Compound  Space group  Method  Remark  Result
FrLi2I3  P-4m2, tetragonal  r²SCAN shifted to the HSE06 gap+SOC  -  refractive index at 589 nm (across c) 1.87; refractive index at 589 nm (along c) 1.86
Rb2YZn3F12  R-3m, rhombohedral  r2SCAN meta-GGA  -  width of hyperbolic range 0.80 eV; mean interband ε2 from 800 to 2500 nm 1.7
Cs2Li3Br5  C2/m, monoclinic  r²SCAN+rVV10  -  nearest neighbours (Li–Br) 2.48 Å; nearest neighbours (Cs–Br) 3.56 Å
LaIr4Si2  P4_2/mnm, tetragonal  r2SCAN meta-GGA  -  permittivity at 633 nm (ε1) 11; permittivity at 633 nm (ε2) 23
YZn3  Pnma, orthorhombic  r2SCAN meta-GGA  -  mean Bader charge (Y) 1.62 e; mean Bader charge (Zn) -0.54 e
SrPb2USe6  R3  r²SCAN+rVV10  -  electrons per atom (filled shells, Pb 6s) 1.9; band centre from the valence band top (filled shells, Pb 6s) -6.84 eV; electrons per atom (filled shells, Pb 6p) 1.6; electrons per atom (filled shells, U 6d) 2.8; electrons per atom (filled shells, U 5f) 2.8; band centre from the valence band top (filled shells, U 5f) -1.04 eV
CuGa2GeO6  P1, triclinic  r2SCAN meta-GGA  -  electron mass (at 9° from [110]) 2.1 m_e; electron mass (at 17° from [10−1]) 4.3 m_e; electron mass (at 23° from the normal to the ac plane) 30 m_e
WMoB  Fmmm  r2SCAN meta-GGA  -  electrons per atom (filled shells, W 5d) 4.8; band centre from the Fermi level (filled shells, W 5d) -3.42 eV; electrons per atom (filled shells, Mo 4d) 5.1; band centre from the Fermi level (filled shells, Mo 4d) -3.29 eV; electrons per atom (filled shells, B 2p) 2.5; band centre from the Fermi level (filled shells, B 2p) -4.52 eV
Cs2YPu3O12  C2/m, monoclinic  r2SCAN meta-GGA  -  effective density of valence states at 300 K 3.2e+20 per cm³; distance to the next valence band of its spin 0.01 eV; distance to the valence top of the other spin 0.80 eV
RbTl2TaCl8  P2/m  r²SCAN+rVV10  -  volume 31 Å³ per atom
La2Zn2Ga  C2/m  r2SCAN meta-GGA  -  mean Bader charge (La) 1.23 e; mean Bader charge (Zn) -0.79 e; mean Bader charge (Ga) -0.90 e
AgCoAsO4  I-4, tetragonal  r²SCAN+U  -  shear modulus 12.1 GPa; Young's modulus 34.1 GPa; Poisson ratio 0.41; density 4.73 g/cm³; hydrostatic bulk modulus 61.2 GPa; universal anisotropy index 1.4
RbBaMoF6  P-31c  r²SCAN+U  -  Curie temperature 0.31 K; mean field temperature 0.38 K; Curie Weiss temperature 0.38 K; magnon bandwidth 0.086 meV; spin wave stiffness 0.45 meV Å²; exchange stiffness 0.00 pJ/m
Sc2RuGeSi  C2/m, monoclinic  r2SCAN meta-GGA  -  electrons per atom (filled shells, Ge 4p) 3.2; band centre from the Fermi level (filled shells, Ge 4p) -2.88 eV; electrons per atom (filled shells, Si 3p) 2.9; band centre from the Fermi level (filled shells, Si 3p) -3.71 eV
LaIrSi  P2_13, cubic  r2SCAN meta-GGA  -  shear modulus 23.3 GPa; Young's modulus 65.6 GPa; Poisson ratio 0.41; density 9.05 g/cm³; hydrostatic bulk modulus 118 GPa; universal anisotropy index 0.39
Ba4PdPtCl2  P2/m, monoclinic  r²SCAN+rVV10  -  reflectance (450 nm) 23 %; reflectance (550 nm) 23 %; reflectance (633 nm) 22 %; reflectance (650 nm) 22 %
Nb2GaB  P6_3/mmc, hexagonal  r2SCAN meta-GGA  -  volume 15 Å³ per atom
In2S3  Fddd, orthorhombic  r2SCAN meta-GGA  -  distance to the next valence band 0.00 eV
C10H6ClNO  P2_1/c, monoclinic  r²SCAN+rVV10  -  mean Bader charge (C) 0.22 e; mean Bader charge (H) 0.09 e; mean Bader charge (O) -1.18 e; mean Bader charge (N) -1.29 e; mean Bader charge (Cl) -0.25 e
MoFeSn  F-43m, cubic  r2SCAN meta-GGA  -  volume 17 Å³ per atom
MnFeCo2Ir2Ga2  P-4m2, tetragonal  r2SCAN meta-GGA  metallic, and in good metals electrons carry most of the heat  bulk over shear modulus 2.37; longitudinal sound speed 5.20 km/s; transverse sound speed 2.70 km/s; mean sound speed 3.02 km/s; Debye temperature 385 K; minimum lattice thermal conductivity 1.1 W/(m K)
Sc3Pd2CuIn3  P-62m  r2SCAN meta-GGA  -  interband ε2 (0.5 eV) 19; interband ε2 (0.75 eV) 11; interband ε2 (1 eV) 39; interband ε2 (1.25 eV) 48; interband ε2 (1.5 eV) 33; interband ε2 (2 eV) 23
Ba2CeSnS6  P2_1/c, monoclinic  r²SCAN+rVV10  -  formation energy -1.8 eV per atom
RbCeSeS  R3m, rhombohedral  r²SCAN+rVV10  -  hole mass (in the ab plane) 28 m_e